Simulation summary

An ordered monolayer of the phosphonic acid C6H6F9O3P (R-PO(OH)2 → RPO3H* + ½ H2, R = 1H,1H,2H,2H-perfluorohexyl) on bare Ag(111) (2.78 molecules per nm², 1 per cell) was studied in optB88-vdW on rev-vdW-DF2 geometries (remark: not checked against measurements), where its per-molecule reaction energy ΔE_r (from the uncoated surface and gaseous reactant, ΔE_r < 0 favorable) equals -1.82 eV.